{"formula": "C", "sg": "Fd-3m", "case": "substitutional O impurity neighboring a substitutional S impurity, charge +1, spin 1/2, about Cs symmetry, nucleus: C with 3 C at 1.48 to 1.50 Å, with the most spin", "xc": "HSE06", "¹³C Fermi contact term a [MHz]": 175, "anisotropic ¹³C HFC A_aniso (A∥ = A_iso + 2A_aniso) [MHz]": 76.9, "net unpaired spin inside the atomic Voronoi polyhedron [electrons]": 0.659, "local s-channel spin population (PAW-sphere projection) [electrons]": 0.038, "PAW-sphere p spin population of the atom [electrons]": 0.420}
{"formula": "4H-SiC", "sg": "P63mc", "case": "Cl substituting for C neighboring Ga substituting for Si, 4H polytype, charge +1, spin 1/2, on the hexagonal site of C and the hexagonal site of Si, about Cs symmetry, nucleus: C with 4 Si at 1.88 to 1.90 Å, 4.39 Å from the atom with the most spin", "xc": "HSE06", "¹³C Fermi contact term a [MHz]": 19.9, "anisotropic ¹³C HFC A_aniso (A∥ = A_iso + 2A_aniso) [MHz]": 1.75, "net unpaired spin inside the atomic Voronoi polyhedron [electrons]": 0.017, "local s-channel spin population (PAW-sphere projection) [electrons]": 0.003, "PAW-sphere p spin population of the atom [electrons]": 0.009}